Calculated properties

According to LDA, a neutral Br vacancy in VBr2I (Cmcm) (32-atom cell, from the pure elements) (remark: doubtful: it includes the strain energy of another functional's geometry) has a formation energy of 2.86 eV. At the PET-OMAD-S (machine-learned potential) level, a neutral V_Sn center in YRh2Sn (P63/mmc) (32-atom cell, from the pure elements) shows a formation energy of 3.68 eV. At the LDA level, a neutral Al-on-Si antisite in RuAl6Si2 (P31m) (27-atom cell, from the pure elements) (remark: doubtful: it includes the strain energy of another functional's geometry) shows a formation energy of 0.46 eV. At the vdW-DF-cx level, a neutral N vacancy (next to 3 Al and 1 Nb) in Nb3AlC2N2 (P3m1) (32-atom cell, from the pure elements) (remark: doubtful: it includes the strain energy of another functional's geometry) shows a formation energy of 4.30 eV. According to PBEsol, a neutral C interstitial in MgIn5Se8 (I-4m2) (28-atom cell, from the pure elements) has a formation energy of 3.72 eV. At the SevenNet-l3i5+D3(BJ) (machine-learned potential) level, a neutral V_O center (site 4 of 4) in CaSb2O4 (C2/m) (28-atom cell, from the pure elements) shows a formation energy of 3.98 eV. According to HSE06, a neutral Ga-on-Rh antisite (4-fold site) in Y2Rh3GaGe4 (P-4m2) (30-atom cell, from the pure elements) (remark: doubtful: it includes the strain energy of another functional's geometry) has a formation energy of 1.12 eV. At the r²SCAN level, a neutral V_Ga center (site 3 of 3) in Mg6InGa5 (C2/m) (24-atom cell, from the pure elements) shows a formation energy of 0.78 eV. At the SevenNet-0 (machine-learned potential) level, a neutral Ga vacancy (next to 4 Sb) in Ga7P3As2Sb2 (Cm) (42-atom cell, from the pure elements) shows a formation energy of 0.40 eV. At the PBEsol level, a neutral S vacancy (next to 4 Cd) in PbCd5S3Se3 (Cm) (36-atom cell, from the pure elements) (remark: doubtful: it includes the strain energy of another functional's geometry) shows a formation energy of 2.69 eV. According to r²SCAN, a neutral In vacancy (site 3 of 5) in Sr2In7Ge (P-4m2) (30-atom cell, from the pure elements) has a formation energy of 0.27 eV. At the r²SCAN level, a neutral V_Cu center (next to 4 Cu and 8 Ti) in Ti3AgCu4 (Pmm2) (32-atom cell, from the pure elements) shows a formation energy of 1.52 eV. According to optB86b-vdW, a neutral Li interstitial in Ga3Al2N2P3 (I-4m2) (50-atom cell, from the pure elements) (remark: doubtful: it includes the strain energy of another functional's geometry) has a formation energy of -0.43 eV. At the HSE06 level, a neutral Se interstitial in MgZn4Se5 (I-4) (30-atom cell, from the pure elements) shows a formation energy of 1.93 eV. According to r2SCAN+rVV10+SOC, a neutral H_i center in NbO-type WN (48-atom cell, N-rich) has a formation energy of 0.53 eV. At the BEEF-vdW level, a neutral Ge_Ni center (11-fold site) in HfNi3Ge2 (P63/mmc) (36-atom cell, from the pure elements) (remark: doubtful: it includes the strain energy of another functional's geometry) shows a formation energy of 2.03 eV. According to HSE06+D3(BJ), a neutral V_Se center (site 2 of 5) in Hf4TaSe10 (P-3m1) (45-atom cell, from the pure elements) (remark: doubtful: it includes the strain energy of another functional's geometry) has a formation energy of 4.51 eV. According to HSE06, a neutral Cr_Rh center in Cr2RhN (P-6m2) (36-atom cell, from the pure elements) (remark: doubtful: it includes the strain energy of another functional's geometry) has a formation energy of 1.84 eV. According to LAK, a neutral V_Si center (site 2 of 6) in SnSi6C (P3m1) (32-atom cell, from the pure elements) (remark: doubtful: it includes the strain energy of another functional's geometry) has a formation energy of 3.51 eV. According to r²SCAN, a neutral V_O center in SOD-ZnO (24-atom cell, Zn-rich) has a formation energy of 1.01 eV. According to SOGGA, a neutral V_Ca center in CaY2ZrAs4 (P2/m) (32-atom cell, from the pure elements) (remark: doubtful: it includes the strain energy of another functional's geometry) has a formation energy of 4.90 eV. At the PBEsol level, a neutral Ba vacancy (next to 12 Ag and 6 Au) in Ba2Au5Ag5 (Pmmm) (24-atom cell, from the pure elements) shows a formation energy of 3.07 eV. According to SevenNet-l3i5 (machine-learned potential), a neutral P_Sb center (site 2 of 5) in In3Al3PSb5 (P3m1) (36-atom cell, from the pure elements) has a formation energy of -0.29 eV. At the PBEsol level, a neutral V_Nb center in AlHfNbO6 (P42nm) (36-atom cell, from the pure elements) shows a formation energy of 16.50 eV. At the r²SCAN level, a neutral Pd_Ni center in PdNi3GeSi3 (R3) (32-atom cell, from the pure elements) shows a formation energy of 0.15 eV. According to r2SCAN+D3(BJ), a neutral O interstitial in Ta4Al2CN (P-3m1) (32-atom cell, from the pure elements) has a formation energy of -2.40 eV. At the optPBE-vdW level, a neutral Fe_Rh center (site 4 of 5) in MoFeRh14 (P4/mmm) (32-atom cell, from the pure elements) (remark: doubtful: it includes the strain energy of another functional's geometry) shows a formation energy of 0.10 eV. At the LDA level, a neutral V_Li center in ordered KLiS0.5Se0.5 (P4mm) (24-atom cell, from the pure elements) (remark: doubtful: it includes the strain energy of another functional's geometry) shows a formation energy of 3.17 eV. At the HSE06 level, a neutral V_Sc center in ScNi4Cu (F-43m) (24-atom cell, from the pure elements) (remark: doubtful: it includes the strain energy of another functional's geometry) shows a formation energy of 5.28 eV. At the HSE06 level, a neutral V_C center (site 1 of 2) in W4Mo2C3 (Cm) (27-atom cell, from the pure elements) (remark: doubtful: it includes the strain energy of another functional's geometry) shows a formation energy of 0.78 eV. At the r²SCAN level, a neutral V_Fe center (13-fold site) in Fe6SiGe2 (P31m) (27-atom cell, from the pure elements) shows a formation energy of 0.92 eV. According to HSE06, a neutral V_Ge center (site 1 of 4) in Sn3Ge4S3Te4 (Cm) (42-atom cell, from the pure elements) (remark: doubtful: it includes the strain energy of another functional's geometry) has a formation energy of 0.30 eV.